Simulation summary

InSe, 2D sheet, bilayer, parallel stacking, Se above a hollow site; PBE+D3; ionization energy 5.6 eV
InSbSe2Te, 2D sheet; r2SCAN meta-GGA; computed VBM–CBM gap 0.8 eV